DFT results

With MACE-MPA-0 (machine-learned potential), we obtain for tetragonal InLuO3 (I4/mcm) an atomic volume of 13 Å3/atom.
With SevenNet-0 (machine-learned potential), we obtain for rhombohedral GeO8Zr3 (R-3m) a heat of formation of -2.7 eV atom⁻¹.